Computed values

formula & symmetry & method & colour parameter L* & redness (a*) & b* coordinate in CIELAB colour space & CIE 1976 a,b chroma \\
\hline
Sc4AsPTe2 & P2/m & r²SCAN & 64 & 1 & 1 & 1 \\